Calculated properties

Calculations on monoclinic Ni4ZnO5 in C2/m with r2SCAN+U yield a mean free path at which the normalized cumulative κph reaches 0.5 at 300 K in r²SCAN+U BTE calculations of 117.4 nm and a four-phonon contribution to the total scattering rate of heat-carrying phonons at 300 K (BTE, r2SCAN+U) of 8.2 %. With r2SCAN+U, we obtain for CrTi2O5 in P-1 a mean free path at which the normalized cumulative κph reaches 0.5 at 300 K in r²SCAN+U BTE calculations of 60.2 nm, a four-phonon contribution to the total scattering rate of heat-carrying phonons at 300 K (BTE, r2SCAN+U) of 3.1 % and a proportion of r2SCAN+U κ_lat remaining with grain-boundary scattering in 50 nm grains at 300 K of 48.7 %. With r2SCAN+U, we obtain for triclinic Li4Fe(P3O9)2·4H2O in P-1 a mean free path at which the normalized cumulative κph reaches 0.5 at 300 K in r²SCAN+U BTE calculations of 14.6 nm and a four-phonon contribution to the total scattering rate of heat-carrying phonons at 300 K (BTE, r2SCAN+U) of 19.1 %. With r2SCAN+U, we obtain for Ba2SrY2Cu2PtO10 in C2/m a mean free path at which the normalized cumulative κph reaches 0.5 at 300 K in r²SCAN+U BTE calculations of 23.7 nm and a four-phonon contribution to the total scattering rate of heat-carrying phonons at 300 K (BTE, r2SCAN+U) of 6.9 %. With r2SCAN+U, we obtain for cubic NiO (nickel oxide) in Fm-3m a mean free path at which the normalized cumulative κph reaches 0.5 at 300 K in r²SCAN+U BTE calculations of 161.2 nm and a relative weight of four-phonon (4ph) interactions in the overall scattering of heat-conducting phonons at 300 K from r2SCAN+U of 9.32 %. With r2SCAN+U, we obtain for triclinic SrZnMnP2O8 in P-1 a mean free path at which the normalized cumulative κph reaches 0.5 at 300 K in r²SCAN+U BTE calculations of 22.8 nm and a four-phonon contribution to the total scattering rate of heat-carrying phonons at 300 K (BTE, r2SCAN+U) of 8.0 %. Calculations on NiSnO3 in R-3 with r2SCAN+U yield a mean free path at which the normalized cumulative κph reaches 0.5 at 300 K in r²SCAN+U BTE calculations of 108.3 nm, a four-phonon contribution to the total scattering rate of heat-carrying phonons at 300 K (BTE, r2SCAN+U) of 3.4 % and a gain in phonon thermal conductivity at 300 K with a single isotope per element (r2SCAN with a Hubbard U) of 2.1 %. With r2SCAN+U, we obtain for triclinic FeS2O6 (iron(II) dithionate) in P-1 a mean free path at which the normalized cumulative κph reaches 0.5 at 300 K in r²SCAN+U BTE calculations of 20.3 nm and a four-phonon contribution to the total scattering rate of heat-carrying phonons at 300 K (BTE, r2SCAN+U) of 27.1 %.